AgMg2WO6 in P21/c by DFT (r2SCAN) => average Bader charge of Ag 1.03 e, average Bader charge of Mg 1.77 e, average Bader charge of W 3.16 e, average Bader charge of O -1.29 e
K2LiAsI6 in No. 148 by r2SCAN+rVV10 => average Bader charge of K 0.86 e, average Bader charge of Li 0.91 e, average Bader charge of As 0.69 e, average Bader charge of I -0.55 e
Cu3O4 in No. 72 by DFT (r2SCAN) => average Bader charge of Cu 1.29 e, average Bader charge of O -0.97 e
MnPt5Ge in No. 123 by DFT (r2SCAN) => average Bader charge of Mn 1.15 e, average Bader charge of Pt -0.39 e, average Bader charge of Ge 0.80 e
VMnAlB2 in No. 38 by DFT (r2SCAN) => average Bader charge of V 0.91 e, average Bader charge of Mn 0.34 e, average Bader charge of Al 1.25 e, average Bader charge of B -1.25 e
Sc2MgGa3 in No. 69 by DFT (r2SCAN) => average Bader charge of Sc 1.32 e, average Bader charge of Mg 1.45 e, average Bader charge of Ga -1.37 e
Sr4ZnGa3 in No. 25 by DFT (r2SCAN) => average Bader charge of Sr 1.27 e, average Bader charge of Zn -1.09 e, average Bader charge of Ga -1.33 e
TaFe2Al5 in No. 139 by DFT (r2SCAN) => average Bader charge of Ta -1.16 e, average Bader charge of Fe -1.63 e, average Bader charge of Al 0.88 e